single Cu adatom on Co(0001) with Cr in a quarter of its top layer by RPBE (remark: the added element's arrangement is assumed) → distance to the nearest Co atom (at the easiest hop's saddle) 2.33 Å, height above the clean surface's outermost atom (at the easiest hop's saddle) 1.87 Å, Bader charge (at the easiest hop's saddle) -0.06 e, magnitude of its Hirshfeld spin moment (at the easiest hop's saddle) 0.03 μB